Relaxed structures from a DFT study of these cases:
- a 2-atom Zn cluster on α-cristobalite SiO2(101) with 4.9 single silanols per nm²
- a single Zn adatom on α-cristobalite SiO2(101) with 4.9 single silanols per nm²
- a 3-atom Zn cluster on α-cristobalite SiO2(101) with 4.9 single silanols per nm²
- a 4-atom Zn cluster on α-cristobalite SiO2(101) with 4.9 single silanols per nm²
- a 5-atom Zn cluster on α-cristobalite SiO2(101) with 4.9 single silanols per nm²
- a 6-atom Zn cluster on α-cristobalite SiO2(101) with 4.9 single silanols per nm²

They can include metastable forms and reference structures, such as a clean host or a free molecule. Learned potentials proposed many of the starting structures, and made any amorphous part.

A slab (H16O64Si32Zn3), relaxed in r2SCAN+rVV10 with the first 40 atoms held:
115
Lattice="12.8567 0 0 -2.0524 12.6918 0 0 0 26.8" pbc="T T F"
H 7.08 2.814 2
H 3.353 5.987 2
H -0.375 9.16 2
H 8.755 12.333 2
H 1.73 0.184 2.474
H 10.859 3.357 2.474
H 7.132 6.53 2.474
H 3.405 9.703 2.474
O 5.86 1.102 3.332
O 2.133 4.275 3.332
O 11.262 7.448 3.332
O 7.535 10.621 3.332
Si 6.589 2.542 3.355
Si 2.862 5.715 3.355
Si -0.866 8.888 3.355
Si 8.264 12.061 3.355
Si 2.254 0.294 3.843
O 9.267 0.518 3.774
Si 11.383 3.467 3.843
O 5.539 3.691 3.774
Si 7.656 6.64 3.843
O 1.812 6.864 3.774
Si 3.929 9.813 3.843
O 10.941 10.037 3.774
O 0 2.816 3.898
O 9.129 5.989 3.898
O 5.402 9.162 3.898
O 1.675 12.335 3.898
Si 5.232 0.017 4.345
O 2.383 1.84 4.29
Si 1.505 3.19 4.345
O 11.512 5.013 4.29
Si 10.634 6.363 4.345
O 7.785 8.186 4.29
Si 6.907 9.536 4.345
O 4.058 11.359 4.29
O 7.806 2.578 4.414
O 4.078 5.75 4.414
O 0.351 8.923 4.414
O 9.48 12.096 4.414
Si 5.373 4.891 4.85
Si 9.104 1.719 4.853
O 10.407 2.674 4.865
O 6.681 5.841 4.866
Si 1.653 8.066 4.852
O 2.954 9.023 4.863
Si 10.78 11.24 4.854
O -0.774 12.193 4.863
O 5.268 0.662 5.82
O 1.534 3.834 5.821
O 10.635 6.972 5.844
O 6.934 10.179 5.821
O 5.132 4.31 6.336
O 8.906 1.145 6.351
O 1.482 7.501 6.355
O 10.596 10.679 6.359
O 0.08 2.158 7.22
O 5.544 8.463 7.236
O 1.773 11.666 7.215
Si 4.601 0.396 7.259
Si 0.871 3.572 7.263
O 9.204 5.34 7.326
Si 10.012 6.745 7.316
Si 6.283 9.904 7.266
O 3.57 1.588 7.6
O -0.148 4.773 7.611
O 5.234 11.084 7.61
O 9.021 7.967 7.676
Si 9.385 1.326 7.887
Si 5.648 4.476 7.859
Si 1.979 7.708 7.885
Si 11.086 10.891 7.889
O 7.113 3.817 8.005
O 10.867 0.73 8.102
O 3.451 7.099 8.123
O -0.298 10.274 8.119
O 9.483 2.883 8.31
O 5.802 6.031 8.265
O 2.082 9.27 8.28
O -1.651 12.455 8.278
O 5.762 0.408 8.386
Si 12.405 1.131 8.362
O 2.032 3.578 8.386
Si 8.626 4.252 8.374
O 11.201 6.746 8.413
Si 5.007 7.433 8.375
O 7.448 9.955 8.383
Si 1.248 10.647 8.367
Si 5.017 12.219 8.747
O 8.352 0.51 8.829
Si 3.342 2.705 8.752
O 4.619 3.696 8.836
Si -0.32 5.902 8.761
O 0.931 6.921 8.827
Si 8.771 9.12 8.792
O 10.045 10.116 8.851
O -0.282 1.848 9.818
O 8.763 4.959 9.829
O 5.242 8.112 9.836
O 1.46 11.362 9.819
H 0.612 1.849 10.185
O 2.998 1.976 10.165
O -0.452 5.205 10.223
H 6.145 8.069 10.182
O 8.386 8.497 10.238
H 2.35 11.285 10.192
O 4.659 11.517 10.172
H 3.3 1.068 10.279
H -0.627 4.257 10.254
H 5.059 10.662 10.361
H 8.561 4.461 10.624
H 9.036 7.96 10.72
Zn -0.773 8.612 11.305
Zn 10.643 6.523 12.2
Zn 0.337 6.665 12.8

A slab (H16O64Si32Zn3), relaxed in PBEsol with the first 40 atoms held:
115
Lattice="12.8567 0 0 -2.0524 12.6918 0 0 0 26.8" pbc="T T F"
H 7.08 2.814 2
H 3.353 5.987 2
H -0.375 9.16 2
H 8.755 12.333 2
H 1.73 0.184 2.474
H 10.859 3.357 2.474
H 7.132 6.53 2.474
H 3.405 9.703 2.474
O 5.86 1.102 3.332
O 2.133 4.275 3.332
O 11.262 7.448 3.332
O 7.535 10.621 3.332
Si 6.589 2.542 3.355
Si 2.862 5.715 3.355
Si -0.866 8.888 3.355
Si 8.264 12.061 3.355
Si 2.254 0.294 3.843
O 9.267 0.518 3.774
Si 11.383 3.467 3.843
O 5.539 3.691 3.774
Si 7.656 6.64 3.843
O 1.812 6.864 3.774
Si 3.929 9.813 3.843
O 10.941 10.037 3.774
O 0 2.816 3.898
O 9.129 5.989 3.898
O 5.402 9.162 3.898
O 1.675 12.335 3.898
Si 5.232 0.017 4.345
O 2.383 1.84 4.29
Si 1.505 3.19 4.345
O 11.512 5.013 4.29
Si 10.634 6.363 4.345
O 7.785 8.186 4.29
Si 6.907 9.536 4.345
O 4.058 11.359 4.29
O 7.806 2.578 4.414
O 4.078 5.75 4.414
O 0.351 8.923 4.414
O 9.48 12.096 4.414
Si 9.103 1.718 4.867
O 10.416 2.669 4.882
Si 5.384 4.894 4.865
O 6.688 5.852 4.879
Si 1.653 8.062 4.867
O 2.957 9.023 4.88
Si 10.781 11.237 4.869
O -0.768 12.193 4.882
O 5.221 0.649 5.841
O 1.532 3.794 5.85
O 10.677 7.008 5.828
O 6.948 10.183 5.828
O 8.861 1.168 6.375
O 5.215 4.346 6.382
O 1.467 7.479 6.373
O 10.583 10.686 6.388
O 9.261 5.289 7.237
O 5.451 8.518 7.216
Si 4.572 0.431 7.309
O 0.065 2.153 7.321
Si 0.881 3.562 7.312
Si 10.009 6.732 7.271
Si 6.257 9.928 7.264
O 1.711 11.709 7.316
O -0.142 4.787 7.617
O 8.954 7.923 7.589
O 5.24 11.143 7.591
O 3.573 1.655 7.669
Si 9.356 1.333 7.916
Si 5.693 4.578 7.924
Si 1.934 7.697 7.919
Si 11.034 10.861 7.943
O 10.827 0.677 8.081
O 7.163 3.959 8.196
O 3.413 7.098 8.193
O -0.348 10.254 8.207
O 5.821 6.147 8.313
O 2.044 9.269 8.282
O 5.755 0.441 8.419
Si 12.345 1.118 8.432
O 9.51 2.888 8.354
Si 8.722 4.304 8.426
O 11.165 6.794 8.41
Si 4.959 7.513 8.407
O 7.412 9.928 8.409
Si 1.206 10.645 8.442
O -1.729 12.415 8.404
O 2.026 3.597 8.457
Si 3.388 2.783 8.839
Si -0.382 5.903 8.774
Si 8.714 9.025 8.759
Si 5 12.23 8.778
O 8.332 0.535 8.894
O 4.635 3.818 8.876
O 0.892 6.904 8.883
O 9.994 10.027 8.885
O 5.204 8.26 9.849
O 12.518 1.882 9.87
O 8.992 5.052 9.863
O 1.405 11.262 9.941
H 9.929 5.023 10.159
O -0.776 5.169 10.186
H 8.625 7.326 10.227
H 6.13 8.209 10.169
O 8.346 8.262 10.163
H 4.887 10.512 10.221
H 2.329 11.435 10.219
O 4.632 11.455 10.17
O 3.313 2.161 10.332
H -0.396 4.281 10.331
H 2.609 1.518 10.544
H 12.475 1.296 10.661
Zn -0.711 12.127 11.655
Zn 9.368 11.79 11.758
Zn 11.06 9.74 12.103

A slab (H16O64Si32Zn3), relaxed in rev-vdW-DF2 with the first 40 atoms held:
115
Lattice="12.8567 0 0 -2.0524 12.6918 0 0 0 26.8" pbc="T T F"
H 7.08 2.814 2
H 3.353 5.987 2
H -0.375 9.16 2
H 8.755 12.333 2
H 1.73 0.184 2.474
H 10.859 3.357 2.474
H 7.132 6.53 2.474
H 3.405 9.703 2.474
O 5.86 1.102 3.332
O 2.133 4.275 3.332
O 11.262 7.448 3.332
O 7.535 10.621 3.332
Si 6.589 2.542 3.355
Si 2.862 5.715 3.355
Si -0.866 8.888 3.355
Si 8.264 12.061 3.355
Si 2.254 0.294 3.843
O 9.267 0.518 3.774
Si 11.383 3.467 3.843
O 5.539 3.691 3.774
Si 7.656 6.64 3.843
O 1.812 6.864 3.774
Si 3.929 9.813 3.843
O 10.941 10.037 3.774
O 0 2.816 3.898
O 9.129 5.989 3.898
O 5.402 9.162 3.898
O 1.675 12.335 3.898
Si 5.232 0.017 4.345
O 2.383 1.84 4.29
Si 1.505 3.19 4.345
O 11.512 5.013 4.29
Si 10.634 6.363 4.345
O 7.785 8.186 4.29
Si 6.907 9.536 4.345
O 4.058 11.359 4.29
O 7.806 2.578 4.414
O 4.078 5.75 4.414
O 0.351 8.923 4.414
O 9.48 12.096 4.414
Si 9.102 1.715 4.871
O 10.417 2.669 4.893
Si 5.381 4.89 4.87
O 6.689 5.852 4.888
Si 1.652 8.06 4.872
O 2.959 9.022 4.89
Si 10.78 11.235 4.873
O -0.766 12.194 4.894
O 5.222 0.659 5.841
O 1.535 3.808 5.85
O 10.677 7.013 5.831
O 6.945 10.192 5.83
O 8.852 1.14 6.371
O 5.202 4.316 6.378
O 1.453 7.462 6.372
O 10.57 10.663 6.384
O 9.276 5.279 7.245
O 5.468 8.51 7.227
Si 4.579 0.437 7.316
O 0.09 2.145 7.317
Si 0.886 3.57 7.316
Si 10.011 6.732 7.278
Si 6.26 9.933 7.272
O 1.74 11.699 7.322
O -0.151 4.784 7.631
O 8.943 7.915 7.602
O 5.229 11.137 7.61
O 3.562 1.649 7.683
Si 9.385 1.301 7.903
Si 5.713 4.54 7.912
Si 1.959 7.673 7.91
Si 11.063 10.83 7.929
O 10.856 0.624 8.03
O 7.184 3.892 8.146
O 3.436 7.037 8.137
O -0.317 10.2 8.149
O 9.565 2.862 8.324
O 5.872 6.117 8.28
O 2.102 9.25 8.268
O 5.772 0.463 8.421
Si 12.37 1.08 8.403
Si 8.738 4.26 8.41
O 11.169 6.8 8.422
Si 4.978 7.468 8.39
O 7.422 9.941 8.416
Si 1.23 10.612 8.431
O -1.675 12.392 8.379
O 2.033 3.61 8.466
Si -0.373 5.909 8.791
Si 8.723 9.031 8.769
Si 5.008 12.241 8.793
O 8.364 0.521 8.903
Si 3.391 2.784 8.855
O 4.652 3.805 8.886
O 0.913 6.901 8.892
O 10.016 10.018 8.886
O 12.51 1.833 9.858
O 8.958 4.98 9.872
O 5.177 8.185 9.856
O 1.372 11.216 9.943
H 9.875 4.941 10.214
O -0.754 5.187 10.216
H 6.081 8.123 10.222
O 8.362 8.286 10.189
O 4.636 11.488 10.201
H 8.666 7.364 10.289
H 4.921 10.56 10.294
H 2.28 11.381 10.265
O 3.312 2.159 10.352
H -0.323 4.334 10.405
H 12.379 1.269 10.648
H 2.616 1.511 10.558
Zn 9.095 11.685 11.785
Zn -0.806 12.15 11.995
Zn 10.975 9.545 12.257

A slab (H16O64Si32Zn4), relaxed in r2SCAN+rVV10 with the first 40 atoms held:
116
Lattice="12.8567 0 0 -2.0524 12.6918 0 0 0 26.8" pbc="T T F"
H 7.08 2.814 2
H 3.353 5.987 2
H -0.375 9.16 2
H 8.755 12.333 2
H 1.73 0.184 2.474
H 10.859 3.357 2.474
H 7.132 6.53 2.474
H 3.405 9.703 2.474
O 5.86 1.102 3.332
O 2.133 4.275 3.332
O 11.262 7.448 3.332
O 7.535 10.621 3.332
Si 6.589 2.542 3.355
Si 2.862 5.715 3.355
Si -0.866 8.888 3.355
Si 8.264 12.061 3.355
Si 2.254 0.294 3.843
O 9.267 0.518 3.774
Si 11.383 3.467 3.843
O 5.539 3.691 3.774
Si 7.656 6.64 3.843
O 1.812 6.864 3.774
Si 3.929 9.813 3.843
O 10.941 10.037 3.774
O 0 2.816 3.898
O 9.129 5.989 3.898
O 5.402 9.162 3.898
O 1.675 12.335 3.898
Si 5.232 0.017 4.345
O 2.383 1.84 4.29
Si 1.505 3.19 4.345
O 11.512 5.013 4.29
Si 10.634 6.363 4.345
O 7.785 8.186 4.29
Si 6.907 9.536 4.345
O 4.058 11.359 4.29
O 7.806 2.578 4.414
O 4.078 5.75 4.414
O 0.351 8.923 4.414
O 9.48 12.096 4.414
Si 1.653 8.068 4.85
Si 9.105 1.718 4.852
O 10.407 2.674 4.864
Si 5.379 4.892 4.851
O 6.68 5.848 4.865
O 2.954 9.023 4.863
Si 10.779 11.237 4.852
O -0.775 12.193 4.863
O 5.263 0.663 5.82
O 1.502 3.821 5.834
O 10.652 6.997 5.828
O 6.921 10.183 5.822
O 8.905 1.138 6.346
O 5.188 4.311 6.347
O 10.584 10.65 6.343
O 1.479 7.504 6.353
O 5.473 8.523 7.242
O 1.721 11.71 7.219
Si 4.579 0.422 7.254
O 0.048 2.196 7.299
Si 0.845 3.605 7.292
O 9.185 5.346 7.251
Si 9.974 6.761 7.269
Si 6.254 9.944 7.267
O 3.565 1.638 7.57
O -0.136 4.838 7.641
O 8.963 7.978 7.594
O 5.234 11.148 7.607
Si 9.389 1.345 7.879
Si 5.673 4.524 7.877
Si 1.952 7.741 7.883
Si 11.066 10.871 7.875
O 10.852 0.713 8.11
O 7.138 3.907 8.129
O -0.319 10.254 8.109
O 9.52 2.913 8.24
O 5.786 6.092 8.243
O 3.413 7.115 8.159
O -1.665 12.44 8.225
O 2.081 9.309 8.251
O 5.729 0.438 8.39
Si 12.389 1.11 8.396
O 2.027 3.612 8.402
Si 8.685 4.286 8.38
O 11.127 6.78 8.403
Si 4.969 7.476 8.379
O 7.419 9.967 8.389
Si 1.217 10.669 8.362
Si 3.347 2.741 8.734
Si 8.739 9.101 8.743
O 8.327 0.578 8.829
O 4.618 3.742 8.828
Si -0.379 5.974 8.776
O 0.881 6.99 8.831
O 10.017 10.089 8.829
Si 5.002 12.275 8.753
O 5.218 8.147 9.844
O 1.421 11.374 9.818
O 12.551 1.71 9.891
O 8.902 4.946 9.851
H 0.587 1.783 10.247
O 3.051 1.999 10.155
H 9.776 4.833 10.246
O -0.696 5.334 10.233
H 6.12 8.084 10.191
O 8.375 8.388 10.162
H 2.274 11.227 10.247
O 4.648 11.579 10.178
H 3.358 1.089 10.256
H 8.837 7.575 10.392
H 5.128 10.786 10.437
H 0.03 4.935 10.729
Zn 2.689 5.647 11.239
Zn 2.76 8.243 11.749
Zn 5.071 4.817 11.752
Zn 2.96 3.48 12.723

A slab (H16O64Si32Zn4), relaxed in r2SCAN+rVV10 with the first 40 atoms held:
116
Lattice="12.8567 0 0 -2.0524 12.6918 0 0 0 26.8" pbc="T T F"
H 7.08 2.814 2
H 3.353 5.987 2
H -0.375 9.16 2
H 8.755 12.333 2
H 1.73 0.184 2.474
H 10.859 3.357 2.474
H 7.132 6.53 2.474
H 3.405 9.703 2.474
O 5.86 1.102 3.332
O 2.133 4.275 3.332
O 11.262 7.448 3.332
O 7.535 10.621 3.332
Si 6.589 2.542 3.355
Si 2.862 5.715 3.355
Si -0.866 8.888 3.355
Si 8.264 12.061 3.355
Si 2.254 0.294 3.843
O 9.267 0.518 3.774
Si 11.383 3.467 3.843
O 5.539 3.691 3.774
Si 7.656 6.64 3.843
O 1.812 6.864 3.774
Si 3.929 9.813 3.843
O 10.941 10.037 3.774
O 0 2.816 3.898
O 9.129 5.989 3.898
O 5.402 9.162 3.898
O 1.675 12.335 3.898
Si 5.232 0.017 4.345
O 2.383 1.84 4.29
Si 1.505 3.19 4.345
O 11.512 5.013 4.29
Si 10.634 6.363 4.345
O 7.785 8.186 4.29
Si 6.907 9.536 4.345
O 4.058 11.359 4.29
O 7.806 2.578 4.414
O 4.078 5.75 4.414
O 0.351 8.923 4.414
O 9.48 12.096 4.414
Si 5.378 4.889 4.849
Si 1.653 8.067 4.849
Si 9.106 1.72 4.852
O 10.407 2.676 4.864
O 6.677 5.849 4.864
O 2.953 9.024 4.863
Si 10.78 11.237 4.853
O -0.776 12.194 4.863
O 5.248 0.67 5.817
O 1.505 3.833 5.827
O 10.658 7.005 5.824
O 6.903 10.184 5.826
O 8.921 1.143 6.349
O 5.19 4.281 6.334
O 1.483 7.492 6.349
O 10.595 10.646 6.345
O 9.172 5.371 7.239
O 1.72 11.731 7.244
Si 4.569 0.449 7.258
O 0.061 2.209 7.293
Si 0.848 3.622 7.285
Si 9.973 6.778 7.261
O 5.456 8.562 7.287
Si 6.246 9.977 7.283
O 3.562 1.668 7.581
O -0.146 4.851 7.623
O 8.968 8.001 7.579
O 5.245 11.192 7.636
Si 9.409 1.373 7.878
Si 5.676 4.514 7.861
Si 1.954 7.737 7.878
Si 11.077 10.873 7.876
O 10.869 0.74 8.13
O 7.143 3.903 8.121
O -0.309 10.258 8.128
O 9.541 2.945 8.224
O 5.798 6.093 8.168
O 3.411 7.099 8.165
O 2.092 9.307 8.222
O -1.657 12.445 8.213
O 5.731 0.478 8.379
Si 12.413 1.122 8.395
O 2.026 3.652 8.395
Si 8.685 4.304 8.366
O 11.12 6.791 8.401
Si 4.968 7.458 8.37
O 7.426 9.99 8.391
Si 1.231 10.667 8.372
Si 3.339 2.777 8.744
Si 8.742 9.116 8.735
O 8.343 0.626 8.838
O 4.621 3.763 8.832
Si -0.384 5.982 8.762
O 0.875 6.996 8.827
O 10.022 10.099 8.833
Si 5.008 12.336 8.767
O 8.9 4.969 9.838
O 1.45 11.324 9.845
O -0.242 1.718 9.889
O 5.231 8.021 9.88
H 6.166 8.142 10.114
O 8.365 8.384 10.143
H 0.667 1.764 10.213
O 2.994 2.052 10.16
H 9.78 4.868 10.221
O -0.701 5.331 10.216
H 2.339 11.245 10.219
O 4.624 11.701 10.209
H 8.793 7.546 10.348
H 3.426 1.214 10.357
H 0.007 4.858 10.666
H 5.269 11.212 10.74
Zn 2.979 5.83 11.284
Zn 3.117 8.562 11.966
Zn 5.783 9.512 12.591
Zn 4.88 6.95 12.908

A slab (H16O64Si32Zn4), relaxed in r2SCAN+rVV10 with the first 40 atoms held:
116
Lattice="12.8567 0 0 -2.0524 12.6918 0 0 0 26.8" pbc="T T F"
H 7.08 2.814 2
H 3.353 5.987 2
H -0.375 9.16 2
H 8.755 12.333 2
H 1.73 0.184 2.474
H 10.859 3.357 2.474
H 7.132 6.53 2.474
H 3.405 9.703 2.474
O 5.86 1.102 3.332
O 2.133 4.275 3.332
O 11.262 7.448 3.332
O 7.535 10.621 3.332
Si 6.589 2.542 3.355
Si 2.862 5.715 3.355
Si -0.866 8.888 3.355
Si 8.264 12.061 3.355
Si 2.254 0.294 3.843
O 9.267 0.518 3.774
Si 11.383 3.467 3.843
O 5.539 3.691 3.774
Si 7.656 6.64 3.843
O 1.812 6.864 3.774
Si 3.929 9.813 3.843
O 10.941 10.037 3.774
O 0 2.816 3.898
O 9.129 5.989 3.898
O 5.402 9.162 3.898
O 1.675 12.335 3.898
Si 5.232 0.017 4.345
O 2.383 1.84 4.29
Si 1.505 3.19 4.345
O 11.512 5.013 4.29
Si 10.634 6.363 4.345
O 7.785 8.186 4.29
Si 6.907 9.536 4.345
O 4.058 11.359 4.29
O 7.806 2.578 4.414
O 4.078 5.75 4.414
O 0.351 8.923 4.414
O 9.48 12.096 4.414
Si 1.646 8.065 4.847
Si 9.105 1.719 4.855
O 10.408 2.674 4.863
Si 5.376 4.893 4.852
O 6.68 5.846 4.865
O 2.954 9.015 4.866
Si 10.782 11.24 4.852
O -0.774 12.196 4.862
O 5.263 0.655 5.825
O 1.542 3.835 5.821
O 10.646 6.996 5.829
O 6.936 10.148 5.837
O 1.406 7.488 6.336
O 8.916 1.153 6.356
O 5.165 4.333 6.354
O 10.61 10.675 6.354
O 0.084 2.154 7.21
O 1.804 11.639 7.235
Si 4.611 0.379 7.268
Si 0.869 3.567 7.255
O 9.211 5.335 7.267
Si 9.994 6.754 7.282
O 5.5 8.491 7.288
Si 6.299 9.902 7.297
O 3.567 1.563 7.614
O -0.153 4.766 7.598
O 8.987 7.962 7.64
O 5.282 11.115 7.622
Si 9.399 1.354 7.891
Si 5.653 4.509 7.887
Si 1.929 7.665 7.853
Si -1.76 10.888 7.885
O 3.393 7.01 8.004
O 10.876 0.747 8.119
O 7.126 3.896 8.09
O -0.289 10.271 8.125
O 9.508 2.917 8.284
O 5.749 6.059 8.333
O 2.072 9.217 8.27
O -1.639 12.454 8.267
O 5.771 0.411 8.394
Si 12.42 1.129 8.361
O 2.027 3.571 8.386
Si 8.661 4.289 8.382
O 11.171 6.754 8.394
Si 4.909 7.442 8.369
O 7.454 9.914 8.424
Si 1.263 10.612 8.376
Si 3.339 2.698 8.746
Si -0.377 5.883 8.747
O 8.361 0.558 8.842
O 4.62 3.686 8.832
O 0.905 6.878 8.838
Si 8.805 9.092 8.797
O 10.046 10.124 8.835
Si 5.044 12.245 8.758
O -0.223 1.849 9.811
O 5.048 8.196 9.803
O 1.499 11.295 9.836
O 8.783 4.963 9.856
H 0.664 1.775 10.187
O 2.992 2.001 10.176
H 9.667 5.055 10.231
O -0.662 5.163 10.178
H 2.402 11.245 10.179
O 4.69 11.536 10.18
H -0.415 4.235 10.266
O 8.711 8.425 10.263
H 3.377 1.136 10.357
H 8.249 7.586 10.35
H 5.132 10.702 10.377
H 4.741 7.721 10.591
Zn 2.222 6.258 11.415
Zn 4.449 4.932 11.625
Zn 4.042 7.012 13.137
Zn 2.733 4.883 13.54

A slab (H16O64Si32Zn4), relaxed in r2SCAN+rVV10 with the first 40 atoms held:
116
Lattice="12.8567 0 0 -2.0524 12.6918 0 0 0 26.8" pbc="T T F"
H 7.08 2.814 2
H 3.353 5.987 2
H -0.375 9.16 2
H 8.755 12.333 2
H 1.73 0.184 2.474
H 10.859 3.357 2.474
H 7.132 6.53 2.474
H 3.405 9.703 2.474
O 5.86 1.102 3.332
O 2.133 4.275 3.332
O 11.262 7.448 3.332
O 7.535 10.621 3.332
Si 6.589 2.542 3.355
Si 2.862 5.715 3.355
Si -0.866 8.888 3.355
Si 8.264 12.061 3.355
Si 2.254 0.294 3.843
O 9.267 0.518 3.774
Si 11.383 3.467 3.843
O 5.539 3.691 3.774
Si 7.656 6.64 3.843
O 1.812 6.864 3.774
Si 3.929 9.813 3.843
O 10.941 10.037 3.774
O 0 2.816 3.898
O 9.129 5.989 3.898
O 5.402 9.162 3.898
O 1.675 12.335 3.898
Si 5.232 0.017 4.345
O 2.383 1.84 4.29
Si 1.505 3.19 4.345
O 11.512 5.013 4.29
Si 10.634 6.363 4.345
O 7.785 8.186 4.29
Si 6.907 9.536 4.345
O 4.058 11.359 4.29
O 7.806 2.578 4.414
O 4.078 5.75 4.414
O 0.351 8.923 4.414
O 9.48 12.096 4.414
Si 10.783 11.24 4.848
Si 9.105 1.718 4.852
O 10.405 2.676 4.863
Si 5.378 4.893 4.853
O 6.68 5.848 4.863
Si 1.647 8.065 4.85
O 2.953 9.015 4.864
O -0.775 12.197 4.861
O 5.26 0.661 5.822
O 1.528 3.838 5.821
O 10.634 7 5.828
O 6.934 10.152 5.836
O 8.92 1.129 6.345
O 1.41 7.493 6.341
O 10.614 10.665 6.346
O 5.194 4.325 6.355
O 0.044 2.192 7.219
O 1.793 11.664 7.238
Si 4.6 0.404 7.267
Si 0.849 3.594 7.258
O 9.187 5.379 7.294
Si 9.98 6.794 7.285
O 5.451 8.529 7.275
Si 6.271 9.925 7.286
O 3.561 1.594 7.602
O -0.159 4.808 7.597
O 8.988 8.015 7.631
O 5.273 11.155 7.599
Si 9.399 1.348 7.878
Si 5.649 4.526 7.897
Si 1.927 7.675 7.864
Si -1.752 10.905 7.87
O 3.391 7.024 8.019
O 10.871 0.742 8.131
O 7.125 3.921 8.149
O -0.288 10.284 8.133
O 9.512 2.923 8.215
O -1.633 12.476 8.22
O 5.757 6.088 8.295
O 2.072 9.234 8.257
O 5.761 0.44 8.393
Si 12.415 1.14 8.359
O 2.006 3.586 8.388
Si 8.674 4.287 8.376
O 11.16 6.805 8.393
Si 4.907 7.461 8.366
O 7.422 9.935 8.422
Si 1.266 10.628 8.376
Si 3.326 2.722 8.743
Si -0.39 5.924 8.748
O 8.348 0.581 8.839
O 4.596 3.719 8.822
O 0.892 6.904 8.843
Si 8.783 9.143 8.784
O 10.043 10.157 8.826
Si 5.031 12.268 8.752
O -0.217 1.815 9.825
O 5.061 8.2 9.805
O 1.499 11.305 9.839
O 8.89 4.888 9.885
H 0.685 1.769 10.17
O 2.977 2.007 10.163
H 9.806 4.989 10.183
O -0.767 5.207 10.161
O 8.576 8.482 10.249
H 2.405 11.265 10.177
O 4.683 11.54 10.165
H 3.372 1.146 10.341
H 5.1 10.689 10.341
H -0.364 4.355 10.359
H 5.192 7.629 10.578
H 9.358 8.333 10.784
Zn 7.042 5.519 11.425
Zn 5.742 3.409 12.135
Zn 4.512 5.621 12.202
Zn 6.332 5.208 13.919

A slab (H16O64Si32Zn4), relaxed in r2SCAN+rVV10 with the first 40 atoms held:
116
Lattice="12.8567 0 0 -2.0524 12.6918 0 0 0 26.8" pbc="T T F"
H 7.08 2.814 2
H 3.353 5.987 2
H -0.375 9.16 2
H 8.755 12.333 2
H 1.73 0.184 2.474
H 10.859 3.357 2.474
H 7.132 6.53 2.474
H 3.405 9.703 2.474
O 5.86 1.102 3.332
O 2.133 4.275 3.332
O 11.262 7.448 3.332
O 7.535 10.621 3.332
Si 6.589 2.542 3.355
Si 2.862 5.715 3.355
Si -0.866 8.888 3.355
Si 8.264 12.061 3.355
Si 2.254 0.294 3.843
O 9.267 0.518 3.774
Si 11.383 3.467 3.843
O 5.539 3.691 3.774
Si 7.656 6.64 3.843
O 1.812 6.864 3.774
Si 3.929 9.813 3.843
O 10.941 10.037 3.774
O 0 2.816 3.898
O 9.129 5.989 3.898
O 5.402 9.162 3.898
O 1.675 12.335 3.898
Si 5.232 0.017 4.345
O 2.383 1.84 4.29
Si 1.505 3.19 4.345
O 11.512 5.013 4.29
Si 10.634 6.363 4.345
O 7.785 8.186 4.29
Si 6.907 9.536 4.345
O 4.058 11.359 4.29
O 7.806 2.578 4.414
O 4.078 5.75 4.414
O 0.351 8.923 4.414
O 9.48 12.096 4.414
Si 5.379 4.894 4.848
Si 9.102 1.719 4.851
O 10.408 2.67 4.865
O 6.681 5.849 4.864
Si 1.652 8.066 4.852
O 2.953 9.022 4.863
Si 10.779 11.238 4.854
O -0.775 12.193 4.864
O 5.244 0.661 5.823
O 1.524 3.806 5.837
O 10.663 6.987 5.833
O 6.936 10.186 5.819
O 8.872 1.154 6.346
O 5.194 4.321 6.346
O 1.474 7.491 6.351
O 10.581 10.664 6.351
O 5.501 8.501 7.219
Si 4.595 0.411 7.276
O 0.063 2.173 7.302
Si 0.877 3.573 7.293
O 9.245 5.292 7.25
Si 10.011 6.72 7.28
Si 6.276 9.923 7.261
O 1.759 11.688 7.255
O 3.576 1.616 7.628
O -0.119 4.798 7.629
O 8.984 7.916 7.626
O 5.248 11.115 7.612
Si 9.392 1.311 7.87
Si 5.7 4.533 7.868
Si 1.969 7.712 7.878
Si 11.072 10.85 7.885
O 10.86 0.669 8.018
O 7.163 3.894 8.095
O 3.439 7.09 8.114
O -0.309 10.235 8.09
O 9.537 2.868 8.295
O 5.828 6.095 8.252
O 2.087 9.275 8.252
O -1.673 12.411 8.288
O 5.773 0.432 8.382
Si 12.38 1.082 8.379
O 2.046 3.576 8.412
Si 8.707 4.252 8.378
O 11.165 6.729 8.415
Si 4.986 7.468 8.362
O 7.443 9.932 8.38
Si 1.226 10.636 8.375
O 8.362 0.525 8.837
Si 3.394 2.754 8.765
O 4.649 3.769 8.827
Si -0.336 5.924 8.778
O 0.92 6.939 8.837
Si 8.754 9.062 8.751
O 10.035 10.044 8.831
Si 5.021 12.241 8.757
O 8.885 4.936 9.848
O 5.205 8.158 9.823
O 12.582 1.637 9.889
O 1.369 11.297 9.85
H 12.335 2.541 10.109
O -0.619 5.211 10.212
H 6.104 8.106 10.177
O 8.383 8.368 10.178
H 2.264 11.395 10.201
O 4.661 11.532 10.175
O 3.306 2.109 10.253
H 9.746 4.834 10.269
H 5.012 10.65 10.338
H 2.714 1.362 10.393
H 8.806 7.53 10.39
H 0.124 5.073 10.826
Zn 3.061 5.616 11.28
Zn 6.431 2.489 11.403
Zn 4.294 3.634 12.512
Zn 1.693 3.66 12.462
